Formula, Symmetry, Case, Functional, Remark, ⁶⁹Ga isotropic hyperfine coupling [MHz], Ga-69 dipolar hyperfine constant A_dip (A∥ = A_iso + 2A_dip) [MHz]
wurtzite GaN, P63mc, "Li on Ga's site next to P on N's site, charge +1, spin 1/2, about C1 symmetry, nucleus: Ga with 3 N at 1.92 to 1.95 Å and 1 P at 2.33 Å, 2.33 Å from the atom with the most spin, mean of 2 alike", HSE06 hybrid DFT, this charge is never the stable one; the isotropic part lacks core polarization, 9.06, 11.7
monoclinic Ga2O3, -, "Ga-site Li, charge -1, spin 1/2, on the Ga site with 4 O at a mean 1.84 Å, about Cs symmetry, nucleus: Ga with 6 O at 1.93 to 2.12 Å, 4.7 Å from the atom with the most spin, mean of 2 alike", r2SCAN on HSE06 geometries, the isotropic part lacks core polarization; in a test radical the isotropic part was over 25% off the all-electron value, -4.36, 0.39